| Formula | Space group | Case | Theory | Remark | Result |
|---|---|---|---|---|---|
| DyPo | R-3m | - | HSE06 hybrid DFT | - | magnetization M 0.00 μ_B/atom |
| monoclinic TiPtSe3Te | No. 8 | under 1.5 GPa | rev-vdW-DF2 | - | D(E) averaged from about 0.2 eV below to about 0.2 eV above E_F 0.294 states/eV per atom |
| orthorhombic Au2GeSe3 | No. 36 | - | r²SCAN+D3(BJ) | - | directional harmonic mean hole mass ⟨1/m_h*⟩⁻¹ 0.729 m0 |
| carbon dioxide-III | No. 64 | - | r²SCAN-L | doubtful: it includes the strain energy of another functional's geometry | ΔE relative to Pnma -3.37 meV per atom |